Crystal  Symmetry  System  Method  Remark  Result
ZnSiO₃ (zinc metasilicate)  Imm2  (100) in-plane biaxial strain of -2.4%  PBEsol  -  harmonic mean of the directional hole effective masses 1.010 m₀; energy relative to the unstrained structure 16.58 meV atom⁻¹; average in-plane normal stress (+ tensile, − compressive) -12.75 GPa
NaHSO4  P21/c  -  SCAN  doubtful  harmonic mean of the directional hole effective masses 8.232 m₀
AlScLa₂O₆  C2/m  (100) in-plane biaxial strain of -1.5%  PBEsol  doubtful  harmonic mean of the directional hole effective masses 1.408 m₀
MgHf2O5  Cmcm  at 5 GPa  BLYP  doubtful  harmonic mean of the directional hole effective masses 1.028 m₀
Al4P2AsSb  Amm2  -  PBEsol+D3(BJ)  -  harmonic mean of the directional hole effective masses 0.263 m₀
InF₃ (indium(III) fluoride)  Pm3̄m  -  PBEsol  doubtful  harmonic mean of the directional hole effective masses 3.007 m₀
GeSi₅C₆  P3m1  -  PBEsol  -  harmonic mean of the directional hole effective masses 0.596 m₀
HgPb₄S₄Se  Cm  -  PBEsol  doubtful  harmonic mean of the directional hole effective masses 0.436 m₀
Al₄TeSe₂S  -  ultrathin sheet  r²SCAN  -  harmonic mean of the directional hole effective masses 0.252 m₀
KLaZr2O6  P4/mmm  -  LDA  doubtful  harmonic mean of the directional hole effective masses 1.592 m₀
Al2InGaO6  P-3m1  -  LDA  -  harmonic mean of the directional hole effective masses 1.469 m₀
SnSiO4  Pc  +3% uniaxial strain along [010]  PBE+D3(BJ)+SOC  doubtful  harmonic mean of the directional hole effective masses 4.481 m₀